compound  system  method  remark  result
(101)-oriented alpha-cristobalite SiO2 with 4.9 Q3 Si-OH surface sites per nm²  band of the bend of OH bonded to Si (mixed with the Si-O stretch of OH bonded to Si; motion of the slab's own bonds; 2 modes per cell) at the reacting site before the step O-H* + SiMe3Cl → O-SiMe2Cl* + CH4, A_cell = 1.6 nm²  r²SCAN+rVV10  such values missed their lab check in r2SCAN+rVV10  intensity-weighted average harmonic wavenumber 983 1/cm
pristine Mo(110) slab  band of the C-H stretch of CH3 bonded to Mo and Si (the lower in wavenumber of 2 such; 2 modes per cell) at the reacting site after the step SiMe3(NMe2) → SiMe3* + NMe2*, A_cell = 1.1 nm²  r²SCAN+rVV10  such values missed their lab check in r2SCAN+rVV10; the product may have lower forms  intensity-weighted average harmonic wavenumber 2607 1/cm; anharmonic wavenumber estimated from a Morse potential 2476 1/cm; harmonic freq. (deuterated, H → D) 1905 1/cm